When AlH$_3$Cl(a) → AlH$_3$(a) + Cl(a) on the Al-terminated (110) face of Al$_3$Ti is calculated with optB88-vdW//rev-vdW-DF2 (remark: the same calculation in rev-vdW-DF2 missed its lab check), the activation barrier relative to the adsorbed reactant is 0.33 eV.
We ran RPBE//rev-vdW-DF2 on the dissociation of adsorbed Rh(CH$_3$CH(CH$_2$)CH$_3$) into adsorbed Rh and adsorbed CH$_3$CH(CH$_2$)CH$_3$ on Al/Rh-terminated RhAl(110) and found that its activation barrier relative to the adsorbed reactant is 1.08 eV.
When the reaction ring-C6* → chain-C6* on Si-terminated C54-TiSi2(111) (chain-C6: a chain of bare carbon atoms, ring-C6: a ring of bare carbon atoms) is calculated with r2SCAN+rVV10//rev-vdW-DF2 (remark: the same calculation in rev-vdW-DF2 missed its lab check; the surface itself rearranges), the activation barrier relative to the adsorbed reactant is 1.14 eV.
When Al(C$_2$H$_5$)F* → AlF* + C$_2$H$_5$* on Al-terminated RuAl(100) is calculated with rev-vdW-DF2 (remark: this method missed its lab check), the activation barrier relative to the adsorbed reactant is 0.52 eV.
When the reaction Al(CH3)Br* → Al(CH3)* + Br* on W(110) is calculated with optB88-vdW//rev-vdW-DF2 (remark: the same calculation in rev-vdW-DF2 missed its lab check; a bond is so stretched that an adsorbate may be little more than its pieces), the activation barrier relative to the adsorbed reactant is 0.01 eV.
When the reaction Mo(cyclo[C(CHCH3)CHCHCHCHCH])(PhEt)* → Mo(PhEt)* + cyclo[C(CHCH3)CHCHCHCHCH]* on Mo(110) (PhEt: ethylbenzene) is calculated with r2SCAN+rVV10//rev-vdW-DF2 (remark: the same calculation in rev-vdW-DF2 missed its lab check; the barrier may be far too high, as the path may not begin at the reactant's lowest pose), the activation barrier relative to the adsorbed reactant is 0.85 eV.
We ran rev-vdW-DF2 on CH$_2$NCH(a) → CH$_2$NC(a) + H(a) on the Si-terminated (111) face of NiSi$_2$ (remark: this method missed its lab check; the surface itself rearranges) and found that its activation barrier relative to the adsorbed reactant is 1.27 eV.
When the reaction NbH2Cp2* → NbH2(Cp)* + (Cp)* on Si-terminated NbSi2(10-12) is calculated with r2SCAN+rVV10//rev-vdW-DF2 (remark: the same calculation in rev-vdW-DF2 missed its lab check; a much lower path may exist; the saddle is mainly another motion than the bond's breaking), the activation barrier relative to the adsorbed reactant is 1.92 eV.
When SiBrCH$_3$* → CH$_3$* + SiBr* on the Si-terminated (10$\bar{1}$1) surface of hexagonal MoSi$_2$ is calculated with optB88-vdW//rev-vdW-DF2 (remark: the same calculation in rev-vdW-DF2 missed its lab check), the activation barrier relative to the adsorbed reactant is 1.25 eV.
We ran rev-vdW-DF2 on CH$_3$NH* dissociation into CH$_3$* and NH* on the Ni/Si-terminated NiSi(111) surface (remark: this method missed its lab check) and found that its activation barrier relative to the adsorbed reactant is 1.96 eV.
We ran optB88-vdW//rev-vdW-DF2 on the Rh(211) surface reaction cyclo[CH$_2$CH$_2$CH$_2$CHCH$_2$CH$_2$CHCH]* → 1,5-cyclooctadiene* + H* (cod: 1,5-cyclooctadiene) (remark: the same calculation in rev-vdW-DF2 missed its lab check) and found that its activation barrier relative to the adsorbed reactant is 0.26 eV.
We ran r2SCAN+rVV10//rev-vdW-DF2 on splitting of CH$_2$NH$_2$* into co-products CH$_2$* and NH$_2$* on the (111) face of iridium (remark: the same calculation in rev-vdW-DF2 missed its lab check) and found that its activation barrier relative to the adsorbed reactant is 1.95 eV.